Calculated properties

formula & case & functional & remark & gain in integrated IR intensity per cell, taken as that of one line of matching height [km/mol] \\
\hline
OH-terminated α-cristobalite SiO$_2$(101) with 4.9 single Si-OH groups per nm² & gain peak (mostly the B-O stretch of O bonded to B and Hf) in the infrared difference spectrum (after less before, reacting groups only, field normal to the surface, 20 cm-1 line width) of the step B-O-H* + Hf(NMe2)4 → B-O-Hf(NMe2)3* + HNMe2 (earlier: BCl3 binds at O-H and loses Cl as HCl, then H2O replaces the grafted group's Cl with OH, releasing HCl (twice)), in-plane cell area of 1.6 nm² & r2SCAN+rVV10 & not checked against measurements; the product may have lower forms & 160 \\